Simulation summary

crystal; symmetry; functional; remark; bulk-to-shear modulus ratio; longitudinal sound velocity vL [km/s]; transverse wave speed cT [km/s]; average elastic wave velocity vm [km/s]; Debye temperature TD [K]; κ_min [W/(m K)]
monoclinic BaAs3; C2/m, monoclinic; r²SCAN+rVV10; -; 1.66; 3.74; 2.16; 2.40; 237; 0.49
orthorhombic KCuZrS3; Cmcm, orthorhombic; r2SCAN; -; 1.58; 4.66; 2.73; 3.02; 323; 0.72
Mn2PdCuSb2; R3m; r2SCAN; metallic, and in good metals electrons carry most of the heat; 2.67; 4.34; 2.17; 2.44; 270; 0.67
ScZr2Mn9; C2; r2SCAN; metallic, and in good metals electrons carry most of the heat; 1.12; 5.02; 3.20; 3.52; 412; 0.98
Y3AgGa2; P-3m1; r2SCAN; metallic, and in good metals electrons carry most of the heat; 2.23; 4.33; 2.29; 2.56; 267; 0.61
ZnNi2TeO6; Pnnm; r²SCAN+U; -; 2.18; 6.63; 3.54; 3.95; 531; 1.6
tetragonal BaMoO3; P4/mmm, tetragonal; r²SCAN+U; metallic, and in good metals electrons carry most of the heat; 1.80; 6.67; 3.77; 4.19; 523; 1.4
Ba2Au3InGe4; P-4m2; r2SCAN; metallic, and in good metals electrons carry most of the heat; 2.49; 3.45; 1.77; 1.98; 206; 0.48
Au7Al5; C2/m; r2SCAN; metallic, and in good metals electrons carry most of the heat; 4.18; 3.25; 1.39; 1.57; 182; 0.51
orthorhombic YNiSi2; Cmcm, orthorhombic; r2SCAN; metallic, and in good metals electrons carry most of the heat; 1.80; 6.60; 3.73; 4.15; 489; 1.2
rhombohedral Y8AsP3Se4; R-3m, rhombohedral; r2SCAN; metallic, and in good metals electrons carry most of the heat; 1.51; 5.49; 3.26; 3.61; 374; 0.81
Fe3S8; R-3; r2SCAN; metallic, and in good metals electrons carry most of the heat; 1.19; 7.28; 4.58; 5.04; 608; 1.5